Relaxed structures from a DFT study of Ta substituting for Sc at the Σ5 (310)[001] symmetric tilt grain boundary in L12 Al3Sc

They can include metastable forms and reference structures, such as a clean host or a free molecule. Learned potentials proposed many of the starting structures, and made any amorphous part.

A bicrystal and its third vector (Al132Sc43Ta), relaxed in r2SCAN:
176
Lattice="8.1732 0 0 4.0866 12.923 -0.0083 0 -0.0187 29.1084" pbc="T T T"
Al 3.064 8.679 0.647
Al 7.151 8.68 0.648
Al 3.064 2.186 0.864
Al 7.151 2.185 0.865
Al 1.021 0.281 1.244
Al 5.107 0.281 1.244
Al 5.108 6.667 1.207
Al 9.194 6.667 1.207
Al 3.064 4.718 1.86
Al 7.151 4.719 1.86
Sc 7.151 11.263 1.944
Sc 11.237 11.263 1.944
Al 5.108 9.309 2.429
Al 9.194 9.309 2.429
Al 1.02 2.926 2.503
Al 5.108 2.926 2.502
Sc 3.064 7.356 3.212
Sc 7.151 7.358 3.215
Al 3.064 0.92 3.251
Al 7.151 0.92 3.252
Al 5.106 11.908 3.849
Al 9.195 11.908 3.849
Al 5.108 5.433 3.854
Al 9.194 5.433 3.854
Sc 3.064 3.522 4.532
Sc 7.151 3.523 4.535
Al 7.151 9.947 4.49
Al 11.237 9.948 4.486
Al 1.02 1.567 5.148
Al 5.108 1.567 5.148
Al 5.107 8.017 5.144
Al 9.194 8.017 5.144
Al 3.064 6.086 5.808
Al 7.151 6.089 5.809
Sc 7.151 12.546 5.786
Sc 11.237 12.543 5.791
Al 5.11 10.599 6.432
Al 9.192 10.599 6.432
Al 5.105 4.157 6.467
Al 9.197 4.157 6.467
Al 3.064 2.207 7.108
Al 7.151 2.209 7.102
Sc 3.064 8.658 7.093
Sc 7.151 8.662 7.116
Al 1.025 0.267 7.724
Al 5.104 0.267 7.724
Al 5.108 6.729 7.74
Al 9.193 6.729 7.74
Sc 3.064 4.804 8.42
Sc 7.151 4.796 8.414
Al 7.151 11.244 8.361
Al 11.237 11.235 8.371
Al 5.089 9.298 9.041
Al 9.212 9.298 9.041
Al 1.023 2.847 9.052
Al 5.105 2.847 9.052
Sc 7.151 0.891 9.649
Sc 3.064 0.876 9.671
Al 3.064 7.401 9.744
Al 7.151 7.362 9.721
Al 5.107 5.475 10.343
Al 9.194 5.475 10.343
Al 5.093 11.881 10.287
Al 9.208 11.881 10.287
Sc 7.151 9.944 10.895
Ta 11.237 9.987 10.852
Al 3.064 3.431 10.995
Al 7.151 3.44 10.993
Al 1.016 1.509 11.628
Al 5.112 1.509 11.628
Al 5.06 8.099 11.744
Al 9.242 8.099 11.744
Sc 3.064 6.007 12.336
Sc 7.151 6.046 12.322
Al 7.151 12.444 12.307
Al 11.237 12.463 12.261
Al 5.113 4.036 12.668
Al 9.188 4.035 12.667
Al 5.069 10.629 12.743
Al 9.233 10.629 12.743
Sc 3.064 2.193 13.756
Sc 7.151 2.217 13.772
Al 1.004 0.151 13.985
Al 5.124 0.151 13.985
Sc 3.064 8.901 14.101
Sc 7.151 8.933 14.103
Al 5.102 6.78 14.158
Al 9.199 6.78 14.158
Al 5.101 4.212 15.201
Al 9.199 4.212 15.201
Al 5.089 10.704 15.396
Al 9.213 10.704 15.396
Al 7.151 6.223 15.738
Al 3.064 6.225 15.753
Al 7.151 12.585 15.758
Al 11.237 12.61 15.789
Al 5.108 8.176 16.404
Al 9.193 8.176 16.404
Sc 1.025 1.618 16.483
Sc 5.103 1.618 16.483
Al 3.064 3.578 16.979
Al 7.151 3.577 16.969
Al 7.151 9.966 17.037
Al 11.237 9.965 17.05
Sc 5.11 5.532 17.759
Sc 9.191 5.532 17.758
Al 5.11 11.963 17.792
Al 9.191 11.963 17.792
Al 3.064 0.979 18.391
Al 7.151 0.978 18.388
Al 3.064 7.455 18.4
Al 7.151 7.459 18.397
Al 1.019 2.938 19.029
Al 5.109 2.938 19.029
Sc 5.108 9.368 19.078
Sc 9.193 9.368 19.078
Al 3.064 4.871 19.688
Al 7.151 4.873 19.688
Al 7.151 11.321 19.693
Al 11.237 11.322 19.69
Sc 1.021 0.341 20.325
Sc 5.107 0.341 20.325
Al 5.107 6.805 20.354
Al 9.194 6.805 20.354
Al 3.064 2.289 20.97
Al 7.151 2.289 20.972
Al 3.064 8.734 21.011
Al 7.151 8.734 21.01
Sc 5.108 4.231 21.647
Sc 9.193 4.231 21.647
Al 5.107 10.682 21.649
Al 9.194 10.682 21.649
Al 3.064 6.166 22.283
Al 7.151 6.166 22.284
Al 7.151 12.619 22.271
Al 11.237 12.619 22.271
Al 1.022 1.642 22.908
Al 5.106 1.642 22.908
Sc 5.107 8.101 22.961
Sc 9.194 8.101 22.961
Al 3.064 3.596 23.583
Al 7.151 3.595 23.582
Al 7.151 10.042 23.604
Al 11.237 10.042 23.604
Sc 5.107 11.995 24.211
Sc 9.194 11.995 24.211
Al 5.108 5.529 24.281
Al 9.193 5.529 24.281
Al 3.064 0.991 24.837
Al 7.151 0.99 24.837
Al 3.064 7.422 24.899
Al 7.151 7.421 24.899
Sc 1.021 2.932 25.448
Sc 5.107 2.932 25.448
Al 5.107 9.45 25.55
Al 9.194 9.45 25.55
Al 7.151 11.37 26.186
Al 11.237 11.369 26.186
Al 3.064 4.827 26.3
Al 7.151 4.827 26.299
Al 1.021 0.41 26.855
Al 5.107 0.41 26.855
Sc 5.107 6.866 26.903
Sc 9.194 6.866 26.903
Al 3.064 8.853 27.223
Al 7.151 8.853 27.223
Al 3.064 2.223 27.326
Al 7.151 2.223 27.326
Sc 5.108 10.659 28.333
Sc 9.193 10.659 28.333
Al 7.151 12.702 28.564
Al 11.237 12.702 28.563
Sc 5.108 3.955 28.68
Sc 9.194 3.955 28.68
Al 3.064 6.085 28.727
Al 7.151 6.085 28.726

A bicrystal and its third vector (Al66Sc21Ta), relaxed in r2SCAN:
88
Lattice="4.0866 0 0.0001 0 12.923 -0.0162 0.0008 -0.0365 29.0922" pbc="T T T"
Al 3.064 8.681 0.657
Al 3.065 2.186 0.874
Al 1.021 6.67 1.216
Al 1.021 0.282 1.253
Al 3.064 4.72 1.869
Sc 3.065 11.263 1.954
Al 1.021 9.31 2.436
Al 1.021 2.928 2.513
Sc 3.064 7.359 3.223
Al 3.065 0.924 3.261
Al 1.021 5.436 3.863
Al 1.021 11.911 3.857
Sc 3.065 3.528 4.545
Al 3.065 9.949 4.499
Al 1.021 1.571 5.157
Al 1.021 8.023 5.151
Al 3.065 6.095 5.818
Sc 3.065 12.545 5.802
Al 1.021 10.602 6.444
Al 1.022 4.162 6.477
Al 3.065 2.214 7.115
Sc 3.065 8.666 7.113
Al 1.022 0.267 7.729
Al 1.021 6.742 7.755
Sc 3.065 4.816 8.428
Al 3.065 11.238 8.374
Al 1.021 2.852 9.054
Al 1.021 9.307 9.056
Sc 3.065 0.88 9.66
Al 3.065 7.406 9.741
Al 1.022 5.486 10.344
Al 1.022 11.869 10.292
Ta 3.065 9.981 10.86
Al 3.065 3.436 10.992
Al 1.021 1.501 11.626
Al 1.021 8.132 11.742
Sc 3.065 6.027 12.314
Al 3.065 12.441 12.273
Al 1.022 4.036 12.665
Al 1.021 10.609 12.722
Sc 3.065 2.188 13.753
Al 1.022 0.126 13.964
Al 1.022 6.771 14.141
Sc 3.065 8.91 14.081
Al 1.022 4.189 15.198
Al 1.022 10.677 15.383
Al 3.066 6.195 15.727
Al 3.065 12.562 15.753
Al 1.022 8.151 16.395
Sc 1.022 1.584 16.47
Al 3.066 3.547 16.966
Al 3.066 9.936 17.035
Sc 1.023 5.503 17.751
Al 1.023 11.93 17.784
Al 3.066 0.948 18.38
Al 3.066 7.426 18.388
Al 1.023 2.906 19.021
Sc 1.023 9.336 19.07
Al 3.066 4.84 19.679
Al 3.066 11.289 19.684
Sc 1.023 0.308 20.317
Al 1.023 6.773 20.344
Al 3.066 2.256 20.963
Al 3.066 8.701 21.003
Sc 1.023 4.199 21.638
Al 1.022 10.649 21.642
Al 3.066 6.133 22.276
Al 3.066 12.585 22.263
Al 1.023 1.608 22.901
Sc 1.023 8.067 22.951
Al 3.066 3.563 23.577
Al 3.066 10.006 23.595
Sc 1.023 11.959 24.203
Al 1.023 5.497 24.274
Al 3.066 0.954 24.832
Al 3.067 7.388 24.893
Sc 1.023 2.898 25.444
Al 1.023 9.415 25.543
Al 3.066 11.334 26.178
Al 3.066 4.795 26.292
Al 1.023 0.374 26.848
Sc 1.023 6.831 26.897
Al 3.066 8.818 27.217
Al 3.066 2.187 27.321
Sc 1.023 10.624 28.331
Al 3.067 12.666 28.557
Sc 1.023 3.921 28.675
Al 3.066 6.051 28.719
